[HSE] Mg₂NiW₂TeO₁₂ (P2/c), neutral Va_O, O-rich: E_form = 2.3 eV
[r²SCAN] delafossite LaCuO2 (R-3m), neutral Cu vacancy, Cu-rich: E_form = 1.8 eV
[r²SCAN] CaHfN2 (R-3m), neutral N vacancy, N-rich: E_form = 3.6 eV
[r²SCAN] calcium manganese oxide (CaMn₇O₁₂) (Im3̄), neutral Va_O, O-rich: E_form = 3.9 eV
[r²SCAN] HfNi₂Pt intermetallic (Cmcm), neutral Va_Ni, Ni-rich: E_form = 1.4 eV
[r2SCAN+rVV10] Ba2Mg2As2S (R-3m), neutral S vacancy, S-rich: E_form = 5.1 eV
[r2SCAN+rVV10] Ca₂ThBrF₅ (R3̄m), neutral Va_Th, Th-rich: E_form = 0.0 eV
[r²SCAN] beryllium aluminum oxide (Be₁₅Al₄O₂₁) (P31m), neutral Va_Al, Al-rich: E_form = 10.5 eV
[r²SCAN] FeNiAl₂ intermetallic (P4/mmm), neutral Va_Fe, Fe-rich: E_form = 0.7 eV
[HSE] CdAs2O6 (P-31m), neutral O vacancy, O-rich: E_form = 4.0 eV
[r²SCAN] silver aluminum oxide (AgAl₁₅O₂₄) (R3), neutral Va_O, O-rich: E_form = 2.1 eV
[r²SCAN] Zr₆PtCd intermetallic (F4₁32), neutral Va_Cd, Cd-rich: E_form = 3.3 eV
[r²SCAN] Y5TaWO12 (P-1), neutral W vacancy, W-rich: E_form = -0.7 eV
[r²SCAN] Mg₁₀Zn₁₀Ge₂Si₁₈AsN₃₉ (P1), neutral Va_Zn, Zn-rich: E_form = 2.2 eV
[r2SCAN+rVV10] BiAsTe₃ (P2₁/m), neutral Va_Te, Te-rich: E_form = 1.2 eV
[r²SCAN] PbSm2ZrO7 (Imma), neutral O vacancy, O-rich: E_form = 2.3 eV
[r²SCAN] potassium hafnium nitride (KHf₂N₃) (P6₃/mmc), neutral Va_N, N-rich: E_form = 4.3 eV
[r²SCAN] zirconium niobium nitride (Zr₁₃Nb₃N₁₆) (P6̄m2), neutral Va_N, N-rich: E_form = 2.1 eV
[r²SCAN] MnTi3O6 (I41/amd), neutral O vacancy, O-rich: E_form = 5.6 eV
[r²SCAN] MgTc2O8 (P-3m1), neutral O vacancy, O-rich: E_form = 3.5 eV
[r²SCAN] samarium gallium nitride (SmGaN) (P4/nmm), neutral Va_Ga, Ga-rich: E_form = 0.6 eV
[r²SCAN] tin niobium oxide (SnNb₃O₆) (P6₃), neutral Va_O, O-rich: E_form = 5.1 eV
[r²SCAN] Al₃₂AsP₃₁ (Pm), neutral Va_Al, Al-rich: E_form = 2.6 eV
[r²SCAN] Fe₄Ni₅Al₁₀ intermetallic (P4/m), neutral Va_Fe, Fe-rich: E_form = 0.7 eV
[r²SCAN] hafnium zirconium nitride (HfZr₄N₄) (I4/m), neutral Va_N, N-rich: E_form = 3.8 eV
[r²SCAN] scandium hafnium nitride (Sc₃Hf₂N₅) (R3̄m), neutral Va_N, N-rich: E_form = 4.4 eV
[r²SCAN] copper tantalum oxide (Cu₃Ta₄O₁₂) (R3c), neutral Va_O, O-rich: E_form = 2.9 eV
[r2SCAN+rVV10] Mg3Se2S (C2), neutral Mg vacancy, Mg-rich: E_form = 5.8 eV
[r²SCAN] Zn2OH(OH) (Cmc21), neutral Zn vacancy, Zn-rich: E_form = 1.1 eV
[r²SCAN] Ti8ON4 (P-4m2), neutral N vacancy, N-rich: E_form = 3.1 eV
[r²SCAN] calcium tin telluride (CaSn₂Te₃) (P4/mmm), neutral Va_Ca, Ca-rich: E_form = 3.4 eV
[r²SCAN] lead zirconium oxide (PbZrO₄) (I4₁/a), neutral Va_O, O-rich: E_form = 1.6 eV